We ran HSE06 on CsCu3Se2 [P-3m1] and found that its calculated band gap is 2.84 eV.